We ran BEEF-vdW on SSe2TeZn4 (Pm, no. 6) (remark: doubtful: it relaxed to a cell whose proportions differ from the given one's by over 8%) and found that its harmonic mean of the directional hole effective masses is 0.506 m₀, its Hill shear modulus is 9.87 GPa, its polycrystalline Young's modulus (Hill) is 23.69 GPa, its highest zone-center phonon frequency of the computed cell is 277.3 cm⁻¹, its energy of mixing ΔE_mix (reference states: Zn4Se3Te and Zn4S3Te, both in space group Pmm2) is 3.012 meV atom⁻¹ and its VRH Poisson's ratio is 0.200.

When the cesium silver bromide Cs3Ag2Br (P4/mmm, no. 123) is calculated with DFT (r2SCAN), the harmonic mean of the directional hole effective masses is 0.215 m₀.

We ran DFT (PBEsol) on Al6As3P2Sb (P-4m2, no. 115) (remark: doubtful) and found that its harmonic mean of the directional hole effective masses is 0.394 m₀.

We ran GAM on Cs4K2Rb2SeS3 (Fmm2) (remark: doubtful) and found that its harmonic mean of the directional hole effective masses is 2.647 m₀.

When the rubidium scandium chloride Rb2ScCl5 (P4/mmm, no. 123) is calculated with DFT (PBEsol) (remark: doubtful), the harmonic mean of the directional hole effective masses is 1.499 m₀.

When CdS3Se3Zn5 (P3m1, no. 156) is calculated with DFT (r2SCAN), the harmonic mean of the directional hole effective masses is 0.396 m₀.

When HgMg3SeTe3 (P3m1, no. 156) is calculated with DFT (r2SCAN), the harmonic mean of the directional hole effective masses is 0.271 m₀.

We ran BEEF-vdW on Br4I2MgTh (C2/m, no. 12) and found that its harmonic mean of the directional hole effective masses is 2.612 m₀, its highest zone-center phonon frequency of the computed cell is 257.6 cm⁻¹ and its energy of mixing ΔE_mix (reference states: MgThI6 and MgThBr6, both in space group P-31m) is 2.800 meV atom⁻¹.

We ran TASK on the cadmium mercury telluride Cd4HgTe5 (R3m, no. 160) and found that its harmonic mean of the directional hole effective masses is 0.208 m₀.

When the gallium aluminum arsenide GaAl4As5 (Imm2, no. 44) is calculated with DFT (r2SCAN), the harmonic mean of the directional hole effective masses is 0.240 m₀.

When CSi9 (I-4, no. 82) is calculated with DFT (r2SCAN), the harmonic mean of the directional hole effective masses is 0.339 m₀.

We ran DFT (r2SCAN) on CsK2Au3Bi2 (R-3m) and found that its harmonic mean of the directional hole effective masses is 0.320 m₀.

We ran DFT (r2SCAN) on the cadmium mercury zinc sulfide CdHgZn2S4 (Amm2, no. 38) and found that its harmonic mean of the directional hole effective masses is 0.320 m₀.

We ran WC on Ag2BInS4 (I-4, no. 82) and found that its harmonic mean of the directional hole effective masses is 0.708 m₀.

When the calcium mercury bromide CaHgBr2 (R-3m, no. 166) is calculated with DFT (LDA), the harmonic mean of the directional hole effective masses is 1.719 m₀, the Hill shear modulus is 7.91 GPa, the polycrystalline Young's modulus (Hill) is 20.45 GPa, the elastic stiffness c11 is 32.08 GPa and the elastic stiffness c12 is 8.77 GPa.

We ran HLE17 on H4IK5 (Immm, no. 71) (remark: doubtful) and found that its harmonic mean of the directional hole effective masses is 6.445 m₀.

When BeHSbSr (P3m1, no. 156) is calculated with DFT (r2SCAN), the harmonic mean of the directional hole effective masses is 0.417 m₀.

We ran LDA (VWN) on LiTl2AlCl6 (Fm-3m) (remark: doubtful) and found that its harmonic mean of the directional hole effective masses is 1.461 m₀.

When GeMgO8P2 (C2/m, no. 12) is calculated with r2SCAN+D3(BJ) (remark: doubtful), the harmonic mean of the directional hole effective masses is 1.827 m₀.

When AsB5N2P2 (I-4m2, no. 119) is calculated with TASK, the harmonic mean of the directional hole effective masses is 0.248 m₀.

We ran DFT (r2SCAN) on AgAlOS3Zn2 (Cm, no. 8) (remark: doubtful) and found that its harmonic mean of the directional hole effective masses is 0.990 m₀.

When the gallium scandium nitride GaSc4N5 (I-4, no. 82) is calculated with optPBE-vdW, the harmonic mean of the directional hole effective masses is 2.755 m₀.

When Hf2N2Se (Immm, no. 71) is calculated with DFT (r2SCAN), the harmonic mean of the directional hole effective masses is 0.391 m₀ and the relative energy vs. the P-3m1 polymorph is 15.68 meV atom⁻¹.

We ran DFT (PBEsol) on BaLa2TiO6 (R3) and found that its harmonic mean of the directional hole effective masses is 1.615 m₀, its Hill shear modulus is 33.50 GPa, its polycrystalline Young's modulus (Hill) is 90.14 GPa, its elastic stiffness c11 is 203.1 GPa and its elastic stiffness c12 is 121.7 GPa.